Simulation summary

r2SCAN+rVV10 run on K2PtBr4 (P4/mmm), (111) surface, ending in Br over K2PtBr2 finished: tensile surface stress τ averaged over in-plane directions = 0.2 N/m